BaCaGa4O8 in Imm2, K on Ba's site by r2SCAN with HSE06 band edges (remark: further charges may be stable) => FWHM at room temperature of the luminescence from electron capture by a centre of charge 0 0.76 eV
YSc5In6 (011) in Immm, top layer a half layer of Y, then In by r2SCAN => work function Φ 3.35 eV
CdZn4Se5 in I-4m2, (100) surface, ending in CdZn4Se5 over CdZn4Se5 by r2SCAN => outward relaxation of surface Cd atoms relative to the slab center -0.42 angstrom
diamond-cubic Ge in Fd-3m, B on Ge's site next to Si on Ge's site by HSE06 => Eb (Fermi level at the valence band maximum, energy cost of separating the pair) 0.02 eV, Eb (Fermi level in the middle of the gap, energy cost of separating the pair) 0.02 eV, Eb (Fermi level at the conduction band minimum, energy cost of separating the pair) 0.02 eV, Eb (neutral pair from neutral constituents, energy cost of separating the pair) 0.02 eV
ZnSn2O5 in Cmcm, chlorine dopant on an oxygen site (Cl_O), 4c site (0, 0.78, 0.25) by HSE06 => (1+/0) thermodynamic transition level above the valence band edge 2.72 eV, (1+/0) thermodynamic transition level below the conduction band edge 0.02 eV
HoCuS2 in Pnma, (100) surface, ending in CuS over Ho, from the bulk band edges by HSE06 (remark: 4f levels left out) => ionization potential (IP) 6.78 eV
o-HfO2 in Pca21, hafnium monovacancy (V_Hf) by r2SCAN with HSE06 band edges => zero-phonon energy for electron capture at a centre of charge -3 4.10 eV, Franck-Condon shift dFC for capture of an electron by a center of charge -3 1.57 eV, mean energy of the phonons coupled to electron capture by a center of charge -3 55 meV, S (Huang–Rhys, lower bound) for e⁻ capture at q = -3 28.7, classical barrier for nonradiative electron capture in the -3 charge state 1.02 eV, PL peak position for radiative electron capture by the -3 charge state 2.53 eV
In0.75Y0.25TaO4 in P2/c, random substitutional alloy by r2SCAN => mixing energy 11.0 meV/atom, symmetric Margules parameter W 0.350 eV per shared site, density ρ 7.97 g/cm3, excess volume over the linear Vegard interpolation between end members 1.0 %